Computed values

Sr2Pd3O8 (C2/m, no. 12); r2SCAN; me* along b: 1.2 m0; conduction-band effective mass at 12° from the a axis: 2.9 m0; conduction-band effective mass at 12° from the normal to the (001) plane: 6.7 m0
CsRuHBr6 (P-1, no. 2); r2SCAN+rVV10; electron effective mass at 13° from [01−1]: 30 m0; electron effective mass at 20° from [1−1−1]: 35 m0
CdBeTe2 (Pmc21); r2SCAN+rVV10; me* along b: 0.18 m0; electron effective mass along a: 0.55 m0; electron mass parallel to the c-axis: 0.80 m0
RbBeCl3 (Cmc21, no. 36); r2SCAN+rVV10; me* along b: 0.39 m0; electron effective mass along a: 0.47 m0; electron mass parallel to the c-axis: 0.51 m0